clean Ge(111) 2×2 surface with Ge adatoms, reaction SiH3CH3(g) → SiH2CH3* + H* (dissociative adsorption; SiH2CH3 goes to the Ge rest atom and H to the Ge adatom) at an adatom and the nearest rest atom (bare Ge and bare Ge), surface cell area 1.66 nm² by HSE06-D3(BJ)//r²SCAN+rVV10 (remark: not checked against measurements) => reactant adsorption energy (negative if bound) -0.40 eV, energy of the product relative to the separated reactants -1.19 eV
2×1 reconstruction of the clean Si(001) surface, reaction SnH4(g) → SnH3* + H* (dissociative adsorption; SnH3 goes to the Ge atom and H to the Si atom) at neighbouring atoms of two dimers in one row (bare Si and bare Ge), surface cell area 2.36 nm² by r²SCAN+rVV10 (remark: not checked against measurements) => reactant adsorption energy (negative if bound) -0.67 eV, energy of the product relative to the separated reactants -2.11 eV